First-principles data

amorphous Si3N4 with 4.3 NH2 and 4.3 NH per nm², MoO2Cl2 adsorbed on a full inhibitor layer of CF3COOH (bound by CF3COOH + NH2* → C2O2F3* + NH3; 3.4 per nm²), less one molecule per cell,, 1.16 nm² cell; HSE06-D3(BJ)//r²SCAN+rVV10 (remark: not checked against measurements; one patch of a glass that a learned potential made; the slab has a lower form); adsorption energy for molecular (undissociated) adsorption, negative if favourable: -1.03 eV
Cu adatom on Cu(1 ML)/Rh(111), pseudomorphic; PBEsol (remark: the same calculation in r2SCAN+rVV10 missed its lab check on metal adatoms; the added element's arrangement is assumed); Ead, free-atom reference (negative for exothermic adsorption): -3.293 eV
uncovered Pt(111) substrate, one impact of a neutral 6.8 eV Xe atom, incidence angle 30° from the surface normal, impact parameters 1.18 and 1.58 Å to two top-layer Pt atoms, slab at 0 K, depth measured from the topmost host atom, positive inward; r²SCAN molecular dynamics (remark: one trajectory, not a mean); distance from the projectile to the nearest atom at 123.2 fs: 2.54 Å; distance from the projectile to the nearest atom at 159.2 fs: 2.64 Å; distance from the projectile to the nearest atom at 195.2 fs: 2.99 Å; distance from the projectile to the nearest atom at 225.2 fs: 3.34 Å; distance from the projectile to the nearest atom at 291.2 fs: 4.26 Å; distance from the projectile to the nearest atom at 327.2 fs: 4.60 Å
Cu(111) (clean) vs. a-SiO2 (4.1 OH nm⁻²), initial uptake of Hf(NO3)4 after the inhibitor acetylacetone (enol) (100 Pa; a layer with a one-molecule gap in each cell wherever it stays), under 10 Pa of precursor; transition-state theory on optB88-vdW//r²SCAN+rVV10 (no better than guessing on published processes) (remark: r2SCAN+rVV10 missed its lab check on sticking probabilities; first steps on ideal surfaces, not a film's selectivity; one patch of a glass that a learned potential made; the slab has a lower form; this approach missed its lab check on selectivity; uptake on Cu(111) may be too high); log10(R_Cu(111)/R_SiO2) for uptake at 250 °C: 2.4; log10(R_Cu(111)/R_SiO2) for uptake at 350 °C: 3.0
the gas-phase dissociation Ir(hfac)(CO) → Ir(CO) + hfac, hfac: hexafluoroacetylacetonato; r²SCAN-D4//ωB97X-D3(BJ) (remark: not checked against measurements); dissociation energy at 0 K: 3.90 eV
HfO2(001) (monoclinic, clean surface), surface Hf atom (bonded to 5 O, and to 2 Cl of the adsorbate; 0.7 Å below the adsorbate-free surface's top heavy atom) beside reacted TiCl4 (split into Cl3Ti (on Hf and O) and Cl (on Hf)), 0.95 nm⁻² coverage; r²SCAN ΔSCF on r²SCAN+rVV10 geometries (remark: its lab check passed, but had no case like this; the surface is metastable, as it has a lower form; other products may be lower; less sure for a transition metal in a compound); Hf 4f7/2 BE shift from the substrate signal: 0.09 eV; Hf 4f7/2 core-level shift excluding final-state screening, relative to the same line of the substrate: 0.05 eV; final-state contribution to the Hf 4f7/2 core-level shift relative to the substrate peak: 0.04 eV
GaN(0001) with NH3 on one quarter of the topmost Ga atoms and NH2 on all the others, band of the rock of NH2 bonded to Ga (mixed with the wag of NH2 bonded to Ga; the 3rd highest in wavenumber of 3 such; 2 modes per cell), cell covering 1.0 square nanometres; PBEsol (remark: the slab has an unscreened polarization field); intensity-weighted average harmonic wavenumber: 772 cm⁻¹
amorphous Si2N2O with 1.7 NH2, 3.4 OH and 3.4 NH per nm², etch step (*NH)(*O)SiF2 + H2O(g) → (*NH)SiF2(OH) + *OH (H2O breaking the Si-O back bond; once the site has reacted with 1 HF), at the Si that starts bonded to F at 1.58, F at 1.60, O at 1.62 and N at 1.68 Å, whose 1.62 Å bond breaks, 1.18 nm² cell; rev-vdW-DF2//r²SCAN+rVV10 (remark: not checked against measurements; its edge-sharing tetrahedra may be unusually reactive; one patch of a glass that a learned potential made; one site of one small amorphous model; the surface is metastable, as it has a lower form); reaction energy ΔEr (product relative to isolated reactants): 0.08 eV
(Ca, Ge)-codoped w-AlN with Ca on 12.5% and Ge on 12.5% of cation sites, single-domain, fully relaxed Al36Ca6Ge6N48 supercell, one special quasi-random structure; r²SCAN (remark: not checked against measurements); stress-form piezoelectric constant (e33): 1.29 C/m²; stress-form piezoelectric constant (e31): -0.51 C/m²; stress-form piezoelectric constant (e15): -0.34 C/m²; e31,eff of a substrate-clamped thin film: -0.93 C/m²
gas-phase ion-pair formation e⁻ + SiEtF → SiF⁻ + C2H5⁺ + e⁻; CCSD(T)//ωB97X-D3(BJ) (remark: not checked against measurements); Eth (thermochemical, 0 K): 10.29 eV
clean (0001)-oriented α-Al2O3 surface, surface O atom (bonded to H and 3 Al; 0.1 Å below the adsorbate-free surface's top heavy atom) beside reacted HF (split into F (on Al) and H (on O)), 0.73 nm⁻² coverage; HSE06 ΔSCF on r²SCAN+rVV10 geometries (remark: its lab check passed, but had no case like this; other products may be lower); O 1s core ionization energy (relative to the vacuum level of the surface with no adsorbate, calibrated using one experimental peak): 537.92 eV; O 1s BE shift from the substrate signal: 2.68 eV
isolated system of one neutral potassium atom and one neutral strontium atom, pair energy minus the sum of the isolated-atom energies, lowest state found; scalar-relativistic Hartree-Fock (remark: not checked against measurements); energy relative to the separated atoms at R = 1.2 Å: 76.22 eV; energy relative to the separated atoms at R = 1.3 Å: 55.37 eV; energy relative to the separated atoms at R = 1.4 Å: 40.61 eV; energy relative to the separated atoms at R = 1.5 Å: 30.14 eV; energy relative to the separated atoms at R = 1.6 Å: 22.57 eV; energy relative to the separated atoms at R = 1.8 Å: 12.93 eV
amorphous In-Zn oxide (In:Zn = 2:1), O atom (bonded to 1 In and 2 Zn at 1.88 to 2.10 Å), defect-free, quenched sample 1; LAK on r²SCAN geometries (remark: such values missed their lab check; a learned potential made the glass); ¹⁷O quadrupolar coupling constant C_Q: 3.79 MHz
isolated system of one neutral strontium atom and one neutral lutetium atom, collision: head-on, energy: CM frame, electronic state: lowest found; scalar-relativistic CCSD(T) (remark: not checked against measurements; less sure, as one determinant describes the pair poorly); distance of closest approach r0 at E = 1 eV: 2.643 Å; distance of closest approach r0 at E = 3 eV: 2.270 Å; distance of closest approach r0 at E = 3000 eV: 0.508 Å
hydrogenated amorphous silicon carbonitride (a-SiCN:H, 21 at.% H, Si46N32C26H28 cell), one Kr atom, bottleneck in one cell, ring of 9 Si + 4 C + 5 N, center 1.28 Å from the closest atom of the pristine glass, closest contact d(Kr–H) = 2.17 Å; r²SCAN on r²SCAN+rVV10 geometries (remark: not checked against measurements; the glass is a bond-switching model); activation energy of permeability (peak of the lowest-barrier path across the glass, gas-phase reference): 3.79 eV; energy barrier for diffusion along the easiest path through the glass (highest point minus lowest-energy site): 3.09 eV
Al(CH3)F2(ads) on CoAl(110) with Al/Co termination; r²SCAN+rVV10//rev-vdW-DF2 (remark: the same calculation in rev-vdW-DF2 missed its lab check; some starts fell apart, so it may be short-lived; the slab's lower magnetic state isn't used); adsorption energy E_ads (negative = bound): -1.86 eV; formation energy taking Al(s), CH4(g), HF(g) and H2(g) as the reference states: -3.89 eV
bare (0001) face of ruthenium, reaction Hf(NMe2)4 → C8H23HfN4* + H* (by C-H scission; Hf(NMe2)4 = tetrakis(dimethylamido)hafnium) at a full inhibitor layer of aniline (bound by aniline → C6H6N* + ½ H2; 1.9 per nm²), less one molecule per cell,, surface cell area 1.57 nm², p = 10 Pa; transition-state theory on rev-vdW-DF2//r²SCAN+rVV10 (remark: not checked against measurements; with estimated vibrations); Arrhenius activation energy for reaction from the adsorbed state (250 °C): 0.45 eV; log10 of the forward rate constant from the adsorbed state (s⁻¹) at 250 °C: 8.7; common logarithm of the rate coefficient for the reverse process (per second) at 250 °C: 3.2; log10 γ (γ = reaction probability per collision) at 250 °C: 0.0
hexagonal close-packed osmium; r²SCAN (remark: not checked against measurements); G/A (ballistic) across (0001): 1.43 ×10¹⁵ S/m²; G/A (ballistic) across (10-10): 1.12 ×10¹⁵ S/m²; G/A (ballistic) across (11-20): 1.17 ×10¹⁵ S/m²; G/A (ballistic) across (10-11): 1.33 ×10¹⁵ S/m²; orientation-averaged ballistic conductance per unit area: 1.34 ×10¹⁵ S/m²
bare NiAl(110), Si atom (bonded to 2 F, and to 2 Ni of the surface) of intact adsorbed SiF2, coverage 1.08 per nm²; PBEsol ΔSCF on r²SCAN+rVV10 geometries (remark: not checked against measurements); shift in Si 2p3/2 core ionisation energy (binding energy plus adsorbate-free surface work function) relative to silicon attached to 2 F in SiF2 gas: -4.43 eV
V_Ga in the near-interface region of an amorphous Al2O3/amorphous InGaZnO4 heterostructure, a-InGaZnO4 side of interface 1, d = 0.4 Å; HSE06 (remark: one site in one model; the glass itself may hold the carrier; includes a wider rearrangement of the stack; this method missed its lab check); ε(+1/-1) − E_VBM, a-InGaZnO4: 1.99 eV; ε(+1/-3) − E_VBM, a-InGaZnO4: 2.00 eV; ε(-1/-3) − E_VBM, a-InGaZnO4: 2.01 eV
a-In–Ga–Zn–O with cation ratio In:Ga:Zn = 1:1:2, O atom (bonded to 1 Ga and 2 Zn; 2.96 Å from the defect) at an O vacancy holding one H (charge -1; as H on metal; the missing O was bonded to 1 Ga and 2 Zn; nearest metals Ga at 1.8 Å, Zn at 2.0 Å, Zn at 2.6 Å, Zn at 3.2 Å and Zn at 3.7 Å); r²SCAN (remark: not checked against measurements; a learned potential made the glass; it may ionize in a larger cell; metals trap two of the electrons, and in HSE06 such forms are almost never as stable as charge +1; includes a lasting rearrangement of the glass; without the cell's charged background, about 0.2 eV higher per unit of positive charge; with the core hole its sign may differ); O 1s BE shift (initial state only) vs. mean O BE of the defect-free film: 0.20 eV; initial-state O 1s core-level binding energy shift relative to the same atom in the defect-free structure: 0.15 eV
the reactant complex of the gas-phase abstraction ScBr3 + SiH3 → ScBr2 + SiH3Br, doublet; ωB97M-V//ωB97X-D3(BJ) (remark: not checked against measurements); enthalpy relative to the separated reactants at 298 K: -47.7 kJ/mol
Pb adatom on a free-standing 1H-MoSe2 monolayer containing a single top-layer Se vacancy, relaxed adsorption configuration, approached from below; r²SCAN+rVV10 (remark: this method missed its lab check); height above the mid-plane of the sheet: -3.95 Å
one H atom on free-standing monolayer h-BN with a four-atom hole (one N and its three neighbours) whose 6 rim atoms are replaced by O, at the transition state for passing through; r²SCAN+rVV10; computed Γ-point band gap (68-atom sheet supercell): 4.41 eV
ZnO:Hf (P6₃mc) with [Hf] = 5.9×10²⁰ cm⁻³ (1.39% of Zn sites), neutral dopants on a regular lattice, r2SCAN cell of the dopant-free crystal, SOC off; LAK on r²SCAN geometries (remark: not checked against measurements); EF relative to the CB edge (undoped host, rigid bands, equal number of added electrons): 1.181 eV; rigid-band DOS at EF of the host at the same n-type carrier concentration: 2e+21 per eV per cm³
Si(100)-(2×1), with one Cl on each dimer atom, full inhibitor layer of butanethiol (bound by BuSH + Cl* → C4H9S* + HCl), 1.18 nm² cell, 6.8 molecules per nm²; r²SCAN+rVV10 (remark: the full layer is unfavourable at 200 °C and 100 Pa; this layer may not form); largest opening diameter after removal of the most weakly bound molecule: 2.4 Å; fraction of the surface shadowed by the molecules' van der Waals spheres: 1; widest opening diameter: 0.0 Å; average adsorbate height above the surface (to the top atom of each molecule): 6.0 Å
clean RuAl(110) slab, O atom (bonded to H, and to Al and 2 Ru of the surface) of intact adsorbed OH, 1.00 nm⁻² coverage; r²SCAN on r²SCAN+rVV10 geometries; ground-state Bader charge of O: -1.40 e; O Bader charge (core-hole state, incl. hole charge): -1.00 e; increase in the adsorbate's Bader electron population with the core hole (an overestimate of the charge transfer): 0.41
a-In–Ga–Zn–O with cation ratio In:Ga:Zn = 10:1:1, H atom (of a hydroxyl; nearest O at 1.037 and 1.43 Å; its O has In at 2.10 Å (which has 6 O), In at 2.20 Å (6 O), In at 2.27 Å (6 O)) at interstitial H (charge +1; as a hydroxyl; nearest metals In at 2.5 Å, In at 2.6 Å, In at 2.8 Å, In at 2.9 Å and In at 2.9 Å); LAK on r²SCAN geometries (remark: such values missed their lab check, which had only other elements; a learned potential made the glass; the structure isn't a minimum in HSE06; includes a lasting rearrangement of the glass); ²H QCC (C_Q): 0.115 MHz; EFG asymmetry parameter η: 0.16
monoclinic (P21/c) Hf0.5Zr0.5O2 with Ti on 6.25% of the cation sites, clamped to the polar phase's (111) plane at 0% biaxial strain, in its own lowest orientation, one quasi-random Hf15Zr15Ti2O64 cell; r²SCAN (remark: not checked against measurements; the monoclinic phase is strongly distorted); energy relative to the polar orthorhombic Pca2_1 film: 9.9 meV per formula unit
the reaction CH4* → CH3* + H* on Ir(211); harmonic transition-state theory on r²SCAN+rVV10//rev-vdW-DF2 (remark: the same calculation in rev-vdW-DF2 missed its lab check on barriers); log10 kf(200 °C) in s⁻¹: 10.6; log10 kf(300 °C) in s⁻¹: 10.9; log10 kf(400 °C) in s⁻¹: 11.0; log10 of the reverse rate coefficient in s⁻¹ per surface site at 300 °C, for unit coverages of the reacting species: 3.3; log10 of the reactive uptake coefficient per gas-surface collision at T = 300 °C: -0.2
A-lanthanum sesquioxide, La monovacancy (V_La), μ_tot(q = -2) = 1 μB, μ_tot(q = -3) = 0 μB; r²SCAN (remark: one charge is never the lowest (negative U); from an extrapolated curve; such barriers missed their lab check, and real ones can be far lower); nonradiative electron capture barrier in the Marcus approximation, charge state -2 before capture: 2.24 eV
Bi adsorbed on free-standing monolayer 1T-ZrSe2; r²SCAN+rVV10 (remark: not checked against measurements); binding energy of the free neutral atom to the sheet (positive if bound): 0.72 eV